Computed values

Within LAK, double perovskite ReMgSr2O6 is found to have a density of states within about 0.2 eV of the Fermi level of 0.319 states/eV per atom, a spin polarisation near the Fermi level of 100 % and a largest spin moment on one atom of 0.935 μB.

Within r2SCAN, NiRuF6 (P312) (-3% uniaxial strain along [1-100]) is found to have a density of states within about 0.2 eV of the Fermi level of 0.618 states/eV per atom, a spin polarisation near the Fermi level of -100 %, a largest spin moment on one atom of 1.769 μB and a uniaxial stress, positive in tension of -2.600 GPa.

Within revTPSS, Pd3CuSr2P4 (P-4m2) is found to have a density of states within about 0.2 eV of the Fermi level of 0.355 states/eV per atom.

Within HSE12, Rh5Al3 (Cmmm) (+1% biaxial strain in the (010) plane) is found to have a density of states within about 0.2 eV of the Fermi level of 0.287 states/eV per atom, an energy relative to the unstrained cell of 3.373 meV/atom and a mean in-plane stress, positive in tension of 3.904 GPa.

Ga5Y4Ge (C2/m) (on the lattice of Y4Si5Ge) was studied in r2SCAN, where its density of states within about 0.2 eV of the Fermi level equals 0.704 states/eV per atom.

Within LAK, Hf3Rh2PdAl3 (P-62m) (-1% biaxial strain in the (0001) plane) is found to have a density of states within about 0.2 eV of the Fermi level of 0.407 states/eV per atom.

Within PBEsol, Ti5Te4 (I4/m) (-2% uniaxial strain along [110]) is found to have a density of states within about 0.2 eV of the Fermi level of 0.721 states/eV per atom, an energy relative to the unstrained cell of 3.234 meV/atom and a uniaxial stress, positive in tension of -2.460 GPa.

NbZrS4 (P2/m) was studied in LDA, where its density of states within about 0.2 eV of the Fermi level equals 0.426 states/eV per atom.

Within r2SCAN, MoW5Nb (Fmm2) (+1.5% biaxial strain in the (001) plane) is found to have a density of states within about 0.2 eV of the Fermi level of 0.399 states/eV per atom, an energy relative to the unstrained cell of 10.74 meV/atom and a mean in-plane stress, positive in tension of 6.941 GPa.

Within PBEsol, Pd6Ge2Si (P-62m) is found to have a density of states within about 0.2 eV of the Fermi level of 0.250 states/eV per atom, a shear modulus (Hill average) of 55.36 GPa, a Young's modulus (Hill average) of 151.3 GPa, an elastic constant C11 of 260.5 GPa, an elastic constant C12 of 161.4 GPa and an elastic constant C13 of 167.9 GPa.

Ti3MgC (Pm-3m) was studied in MS-PBEl, where its density of states within about 0.2 eV of the Fermi level equals 0.567 states/eV per atom.

TaNbAsBi (Cm) was studied in r2SCAN, where its density of states within about 0.2 eV of the Fermi level equals 0.233 states/eV per atom.

FeRe5 (Cmmm) was studied in AM05, where its density of states within about 0.2 eV of the Fermi level equals 0.978 states/eV per atom, its spin polarisation near the Fermi level equals -4.39 % and its largest spin moment on one atom equals 1.242 μB.

In3Co2Y3 (P-62m) was studied in HISS, where its density of states within about 0.2 eV of the Fermi level equals 0.474 states/eV per atom.

Tl3Zn3Ag2 (R32) was studied in HSEsol, where its density of states within about 0.2 eV of the Fermi level equals 0.196 states/eV per atom.

CuAgCo5 (I4mm) was studied in HSE06, where its density of states within about 0.2 eV of the Fermi level equals 0.293 states/eV per atom, its spin polarisation near the Fermi level equals -37.37 % and its largest spin moment on one atom equals 2.245 μB.

Within LDA, Mo5V4Al (P4/mmm) (on the lattice of AlNb4Mo5) is found to have a density of states within about 0.2 eV of the Fermi level of 1.220 states/eV per atom.

PdGeSe4 (P2/m) (+2% biaxial strain in the (100) plane) was studied in LDA, where its density of states within about 0.2 eV of the Fermi level equals 0.264 states/eV per atom.

WTi2P2 (P4/mbm) (on the lattice of Ti2WB2) was studied in r2SCAN, where its density of states within about 0.2 eV of the Fermi level equals 0.490 states/eV per atom, its shear modulus (Hill average) equals 213.1 GPa, its Young's modulus (Hill average) equals 548.8 GPa, its elastic constant C11 equals 746.0 GPa, its elastic constant C12 equals 311.4 GPa and its elastic constant C13 equals 310.7 GPa.

InPd2Sr (Pmma) (-1% biaxial strain in the (001) plane) was studied in vdW-DF-cx, where its density of states within about 0.2 eV of the Fermi level equals 0.400 states/eV per atom.

NiFe3O6 (Cmmm) (-1.5% uniaxial strain along [001]) was studied in HSE06, where its density of states within about 0.2 eV of the Fermi level equals 0.091 states/eV per atom, its spin polarisation near the Fermi level equals -59.76 %, its largest spin moment on one atom equals 4.105 μB, its energy relative to the unstrained cell equals 2.264 meV/atom and its uniaxial stress, positive in tension equals -4.612 GPa.

K2NiF4-type VSr2O4 was studied in mBEEF, where its density of states within about 0.2 eV of the Fermi level equals 0.281 states/eV per atom, its spin polarisation near the Fermi level equals 99.62 % and its largest spin moment on one atom equals 1.053 μB.

Within r2SCAN, La2Pd3CuIn4 (P-4m2) is found to have a density of states within about 0.2 eV of the Fermi level of 0.645 states/eV per atom.

MnLaBaO4 (I4mm) was studied in MS-PBEl, where its density of states within about 0.2 eV of the Fermi level equals 0.138 states/eV per atom, its spin polarisation near the Fermi level equals 100 % and its largest spin moment on one atom equals 3.720 μB.